LaYCrN4 (P21/m) by r2SCAN => 11 component of the elastic stiffness tensor in Voigt notation 203 GPa, 12 component of the elastic stiffness tensor in Voigt notation 58.5 GPa, 13 component of the elastic stiffness tensor in Voigt notation 97.1 GPa, 22 component of the elastic stiffness tensor in Voigt notation 139 GPa, 23 component of the elastic stiffness tensor in Voigt notation 70.4 GPa, 33 component of the elastic stiffness tensor in Voigt notation 251 GPa